TaNi2Al3 in P4/mmm, No. 123, (110)-oriented surface, 8.1 Å film
functional: PBEsol
surface energy: 2.03 J/m²